DFT results

With HSE, we obtain for an oxygen atom occupying an arsenic lattice site (O_As) in cubic GaAs (charge 0, spin 1/2, about C3v symmetry, nucleus: As with 4 Ga at 2.45 to 2.48 Å, 8.33 Å from the atom with the most spin, mean of 6 alike) (remark: this charge is never the stable one; the isotropic part lacks core polarization; in a test radical the isotropic part was over 25% off the all-electron value) an A_iso(⁷⁵As) of 6.99 MHz and a b(⁷⁵As) (anisotropic hf term, A∥ = a + 2b) of 0.67 MHz.